Calculated properties

1. Cr2Ir2C [R-3m, rhombohedral]: r²SCAN E_form -0.06 eV/atom